Crystal, Case, Functional, Remark, Length of the jump through the saddle point [angstrom], max. net displacement of a matrix atom in the diffusion jump [angstrom], "Migration energy Em for that individual jump from its shallower side, computed with coarser settings [eV]", "Hopping barrier for that one jump from its deeper minimum, using coarser settings [eV]"
BPSG oxide with atomic ratios B/Si = 3/14 and P/Si = 2/14 (simulation cell Si28B6P4O75), "one triplet O2 molecule, at one cell's bottleneck, in a ring of 5 Si, 1 B, 1 P and 7 O atoms, centred 2.21 Å from the nearest atom of the undisturbed glass, closest contact O to B 2.46 Å", r²SCAN+rVV10, the glass is a bond-switching model; the search can miss sites where the gas takes an electron or reacts, 7.1, 0.1, 0.62, 0.65
porous organosilicate glass (SiCOH) with two methyl groups to three Si (modelled as Si27C18O45H54), "one HF molecule, at one cell's bottleneck, centred 2.18 Å from the nearest atom of the undisturbed glass, closest contact H to H 2.25 Å", r²SCAN+rVV10, the glass is a bond-switching model; a lower path may be missing, 2.4, 0.6, 0.19, 0.25
vitreous HfSiO4, "one He atom, passing through a ring of 3 Hf, 2 Si and 5 O at one periodic cell's bottleneck, centred 2.01 Å from the nearest atom of the undisturbed structure, closest contact 2.28 Å between He of the gas and O of the glass", r²SCAN+rVV10, a learned potential made the glass, 5.5, 0.1, 0.34, 0.47
hydrogenated amorphous carbon (a-C:H) with 36% H (modelled as C96H54), "one H2 molecule, at one cell's bottleneck, in a ring of 23 C atoms, centred 1.64 Å from the nearest atom of the undisturbed glass, closest contact H to H 1.73 Å", r²SCAN+rVV10, the glass is a bond-switching model, 3.1, 0.2, 0.22, 0.43
a-SiOCN containing 11 at.% H (Si40O40N18C10H14 cell), "one NH3 molecule, passing through a ring of 7 Si, 2 N and 5 O at one periodic cell's bottleneck, centred 1.31 Å from the nearest atom of the undisturbed structure, closest contact 1.53 Å between H of the gas and O of the glass", r²SCAN+rVV10, the glass is a bond-switching model, 5.6, 0.7, 1.11, 1.70
densified amorphous SiO2, "one CO molecule, at one cell's bottleneck, in a ring of 9 Si and 9 O atoms, centred 2.03 Å from the nearest atom of the undisturbed glass, closest contact C to O 2.32 Å", r²SCAN+rVV10, the glass is a bond-switching model, 4.1, 0.5, 0.11, 1.47
hydrogenated amorphous silicon nitride (SiN:H) with 20% H (modelled as Si44N62H26), "one H2 molecule, at one cell's bottleneck, in a ring of 6 Si and 6 N atoms, centred 1.72 Å from the nearest atom of the undisturbed glass, closest contact H to H 1.76 Å", r²SCAN+rVV10, the glass is a bond-switching model, 5.3, 0.1, 1.38, 1.52
amorphous Si4O5N2, "one H2O molecule, at one cell's bottleneck, in a ring of 8 Si, 3 N and 5 O atoms, centred 2.07 Å from the nearest atom of the undisturbed glass, closest contact H to O 1.73 Å", r²SCAN+rVV10, "a learned potential made the glass; for the intact gas, which may also react with the glass; a lower path may be missing", 2.6, 0.6, 0.39, 1.42
amorphous silicon oxyfluoride (SiOF) whose F atomic fraction is 7% (represented by Si36F8O68), "one HCl molecule, in the ring of 8 Si and 8 O forming one cell's limiting constriction, whose centre lies 2.35 Å from the nearest atom of the undistorted network, shortest contact 1.61 Å for H···O", r²SCAN+rVV10, the glass is a bond-switching model, 4.6, 0.4, 0.20, 0.77
carbon-bridged OSG (SiCOH) with bridging CH2:O = 1:3 (model Si32C16O48H32), "one H2O molecule, passing through a ring of 9 Si, 1 C and 8 O at one periodic cell's bottleneck, centred 2.16 Å from the nearest atom of the undisturbed structure, closest contact 1.68 Å between H of the gas and O of the glass", r²SCAN+rVV10, the glass is a bond-switching model, 5.2, 0.2, 0.72, 0.83
vitreous Si2N2O, "one Ar atom, passing through a ring of 5 Si, 4 N and 1 O at one periodic cell's bottleneck, centred 1.82 Å from the nearest atom of the undisturbed structure, closest contact 2.37 Å between Ar of the gas and O of the glass", r²SCAN+rVV10, a learned potential made the glass, 6.3, 0.2, 4.33, 5.48